DFT results

* monoclinic Nb2Ta (space group C2/m), +1.5% [100] uniaxial strain: r2SCAN density of states within about 0.2 eV of the Fermi level 1.397 states/eV per atom, mean Fermi velocity 4.770 10⁵ m/s
* hexagonal MgNi2In (space group P6_3/mmc): PBEsol (remark: doubtful) density of states within about 0.2 eV of the Fermi level 0.608 states/eV per atom
* ScRu2P2 (space group I4/mmm): PBEsol phonon-limited resistivity at 300 K 19.1 μΩ cm
* Cd2Zn5S7 (space group R3m): PBEsol volume 20.7 Å³ per atom
* cubic MgInGa4Se8 (space group F-43m): WC density of states within about 0.4 eV of the Fermi level 0.195 states/eV per atom
* alpha′-Ag3In: PET-MAD-S 1.6 (machine-learned potential) lowest optical phonon at the zone centre (negative if imaginary) 92.61 cm⁻¹
* trigonal LaPt2CuSi2 (space group P-3m1): PBEsol resistivity times mean free path, ρλ (along c) 18.69 10⁻¹⁶ Ω m²
* rhombohedral In4AlP2Sb3 (space group R3m): r2SCAN volume 30.1 Å³ per atom